DFT results

Fe2Pt8Zn [C2/m]; r2SCAN; mean Bader effective charge QB of Fe 0.97 e; mean Bader effective charge QB of Pt -0.34 e; mean Bader effective charge QB of Zn 0.76 e
Na2CoSi4O10 [P-1]; r²SCAN+U; bulk modulus B0 55 GPa